According to HSE, iridium at an interstitial site (Ir$_\text{i}$) in GaAs (charge +2, spin 1/2, about Cs symmetry, nucleus: Ga with 1 Ir at 2.43 Å, 3 As at 2.66 to 2.74 Å and 3 Ga at 2.67 to 2.70 Å, part of the defect, 2.43 Å from the atom with the most spin) (remark: the isotropic part lacks core polarization) has an A$_{iso}$(⁶⁹Ga) of -51.5 MHz and a ⁶⁹Ga anisotropic hyperfine parameter b (A∥ = a + 2b) of 1.87 MHz.
According to r²SCAN on HSE06 geometries, an oxygen divacancy (VO–VO) in β-Ga$_2$O$_3$ in No. 12 (charge +1, spin 1/2, on the O site with 3 Ga at a mean 1.91 Å and the O site with 3 Ga at a mean 1.87 Å, about C1 symmetry, nucleus: Ga with 5 O at 1.90 to 2.03 Å, 3.42 Å from the atom with the most spin) (remark: this charge is never the stable one; the isotropic part lacks core polarization; in a test radical the isotropic part was over 25% off the all-electron value) has an A$_{iso}$(⁶⁹Ga) of 52.7 MHz and a ⁶⁹Ga anisotropic hyperfine parameter b (A∥ = a + 2b) of 5.02 MHz.